With ωB97X-D3(BJ), we obtain for gaseous BH3(thf)⁻ (doublet, in loosely held pieces, anion of: trihydrido(tetrahydrofuran)boron) (remark: the ion is at best metastable) a Hirshfeld partial charge on boron of -0.42 e and a Hirshfeld spin population on the B atom of 0.76.